{"compound": "N on C's site with added H near the interface of nitrided SiO2 on the polar faces of 4H-SiC", "system": "1.4 Å from interface 1 into the 4H-SiC, Si-face (0001) 4H-SiC in contact with nitrided SiO2", "method": "r2SCAN meta-GGA", "remark": "one site in one model; its depth differs with its charge; not checked against measurements", "passivation reaction energy (negative if exothermic) exchanging atoms with H2 molecules (Fermi level at mid-gap of 4H-SiC) [eV]": 0.83}